According to r2SCAN, Ba2AuScO4 (space group P4/mmm) has a per-atom electron population of the occupied O(2p) states of 5.2 and an O 2p-band center vs. VBM (occupied states) of -1.99 eV. According to HSE06, monoclinic potassium lithium copper fluoride KLiCuF6 (space group C2/m, #12) has a calculated direct band gap of 1.06 eV.